{"compound": "Ca-Eu-Ag-Pb compound CaEu2Ag3Pb3", "space_group": "P-6m2, No. 187", "method": "DFT (r2SCAN)", "electrons per atom (filled shells, Pb 6s)": 1.6, "band centre from the Fermi level (filled shells, Pb 6s) [eV]": -8.74, "electrons per atom (filled shells, Pb 6p)": 3.2, "band centre from the Fermi level (filled shells, Pb 6p) [eV]": -1.86}
{"compound": "Sm-Co-Ga compound Sm2CoGa8", "space_group": "P4/mmm, No. 123", "method": "DFT (r2SCAN)", "electrons per atom (filled shells, Ga 4p)": 1.9, "band centre from the Fermi level (filled shells, Ga 4p) [eV]": -3.33}